Simulation summary

| Formula | Symmetry | Case | Functional | DOS near EF (about ±0.2 eV) [states/eV per atom] |
|---|---|---|---|---|
| Pt4Rh3Ru2 | C2/m | (100) facet, t_film = 10.9 Å | DFT (PBEsol) | 1.472 |
| CoPdY4 | C2/c | (010) facet, t_film = 13.1 Å | DFT (r2SCAN) | 1.136 |
| IrRu5Ti6 | Immm | (001) facet, t_film = 6.5 Å | MS-PBEl | 0.742 |
| AuBi2Sr | - | (100)-oriented slab, thickness: approx. 7 Å, indexing: ordered cell, substitution: Ca for outermost Sr | DFT (PBEsol) | 0.586 |